Computed values

Q: What does HSE06 on r2SCAN geometries give for a Zn atom (neighbours O at 1.91, 2.01 and 2.05 Å; H at 1.67 Å; nearest metal Zn at 2.66 Å; 1.67 Å from the defect) at an O vacancy with one H 4.0 Å away (charge -1; as H on metal; the missing O was bonded to 2 In and 2 Zn; the metals nearest to the vacant site are In at 1.3 Å, In at 1.7 Å, In at 2.8 Å, Zn at 3.8 Å and Ga at 3.8 Å) in amorphous In-Ga-Zn oxide (In:Ga:Zn = 3:1:2) (remark: such values missed their lab check; a learned potential made the glass; metals trap two of the electrons, and in HSE06 such forms are almost never as stable as charge +1; the sign means little, as η is near 1)?
A: The ⁶⁷Zn NQCC (C_Q) is -22.3 MHz and the asymmetry parameter η of the electric field gradient tensor is 0.92.

Q: What does HSE06 on r2SCAN geometries give for a Zn atom (bonded to 4 O; 1.74 Å from the defect) at an O vacancy with two H 3.6 and 3.9 Å away (charge +2; as one H on metal and a hydroxyl; the missing O was bonded to 1 In and 3 Zn; the metals nearest to the vacant site are Zn at 1.7 Å, Zn at 2.2 Å, Zn at 2.2 Å, In at 2.5 Å and Zn at 3.0 Å) in amorphous In-Ga-Zn oxide (In:Ga:Zn = 2:1:3) (remark: such values missed their lab check; a learned potential made the glass)?
A: The ⁶⁷Zn NQCC (C_Q) is 20.5 MHz.

Q: What does r2SCAN give for a Zn atom (bonded to 4 O; to 5 O without the defect; 3.63 Å from the defect) at an O vacancy holding two H (charge +2; as one H on metal and a hydroxyl; the missing O was bonded to 3 Ga; nearest metals Ga at 1.5 Å, Zn at 2.9 Å, Ga at 3.0 Å, Ga at 3.0 Å and Ga at 3.0 Å) in amorphous 1:4:1 indium-gallium-zinc oxide (remark: such values missed their lab check; a learned potential made the glass; includes a lasting rearrangement of the glass)?
A: The ⁶⁷Zn NQCC (C_Q) is -19.7 MHz and the asymmetry parameter η of the electric field gradient tensor is 0.56.

Q: What does HSE06 on r2SCAN geometries give for a Zn atom (neighbours O at 1.93, 1.97 and 2.06 Å; H at 1.70 Å; nearest metal Zn at 2.79 Å; 1.7 Å from the defect) at an O vacancy holding two H (charge +2; as one H on metal and a hydroxyl; the missing O was bonded to 2 In and 2 Zn; nearest metals Zn at 1.9 Å, In at 2.1 Å, Zn at 2.6 Å, In at 3.0 Å and In at 3.6 Å) in amorphous In-Zn-O with In:Zn = 1:1 (remark: such values missed their lab check; a learned potential made the glass; the sign means little, as η is near 1)?
A: The ⁶⁷Zn NQCC (C_Q) is 13.4 MHz and the asymmetry parameter η of the electric field gradient tensor is 0.94.

Task: estimate the HSE06 on r2SCAN geometries result for a Zn atom (bonded to 4 O; 3.69 Å from the defect) at interstitial H (charge -1; as a hydroxyl; nearest metals Zn at 2.4 Å, Zn at 2.4 Å, Zn at 2.6 Å, Zn at 2.8 Å and In at 2.9 Å) in amorphous In-Zn-O with In:Zn = 1:5 (remark: such values missed their lab check; a learned potential made the glass; it may ionize in a larger cell; metals trap two of the electrons, and in HSE06 such forms are almost never as stable as charge +1; the sign means little, as η is near 1).
Answer: ⁶⁷Zn NQCC (C_Q) -18.7 MHz

Task: estimate the HSE06 on r2SCAN geometries result for a Zn atom (bonded to 5 O at 2.03 to 2.17 Å) in amorphous Ga-Zn-O with Ga:Zn = 2:1 (quenched sample no. 3, free of defects) (remark: such values missed their lab check; a learned potential made the glass).
Answer: ⁶⁷Zn NQCC (C_Q) 18.3 MHz

Q: What does HSE06 on r2SCAN geometries give for a Zn atom (bonded to 4 O; 3.51 Å from the defect) at an O vacancy holding two H (charge 0; as two H on metals; the missing O was bonded to 2 Ga and 1 Zn; nearest metals Ga at 1.8 Å, Ga at 1.9 Å, Zn at 2.4 Å, Zn at 2.6 Å and Ga at 3.4 Å) in amorphous Ga-Zn-O with Ga:Zn = 1:1 (remark: such values missed their lab check; a learned potential made the glass; includes a lasting rearrangement of the glass)?
A: The ⁶⁷Zn NQCC (C_Q) is -17.2 MHz.

Q: What does HSE06 on r2SCAN geometries give for a Zn atom (with a share of the trapped electrons; neighbours O at 2.03, 2.16 and 2.42 Å; nearest metal Zn at 2.44 Å; 2.08 Å from the defect) at an O vacancy holding one H (charge -1; as H on metal; the missing O was bonded to 1 Ga and 3 Zn; nearest metals Ga at 1.8 Å, Zn at 2.1 Å, Zn at 2.2 Å, Zn at 2.8 Å and Zn at 3.2 Å) in amorphous Ga-Zn oxide (Ga:Zn = 1:2) (remark: such values missed their lab check; a learned potential made the glass; metals trap two of the electrons, and in HSE06 such forms are almost never as stable as charge +1; the sign means little, as η is near 1)?
A: The ⁶⁷Zn NQCC (C_Q) is -34.9 MHz and the asymmetry parameter η of the electric field gradient tensor is 0.98.